crystal & system & method & remark & anharmonic wavenumber (Morse estimate) [cm-1] \\
\hline
hydroxylated (101) face of α-cristobalite SiO$_2$ with 4.9 OH nm⁻² present as single silanols & band of the O-H stretch of hydrogen-bonded OH bonded to Si (the higher in wavenumber of 2 such; one mode per cell) at the reacting site before the step Ge-O-H* + HfCl4 → Ge-O-HfCl3* + HCl (earlier: GeCl4 binds at O-H and loses Cl as HCl, then H2O replaces the grafted group's Cl with OH, releasing HCl (three times)), A$_{cell}$ = 1.6 nm² & r2SCAN+rVV10 & such values missed their lab check in r2SCAN+rVV10; rough for a hydrogen-bonded group & 3408 \\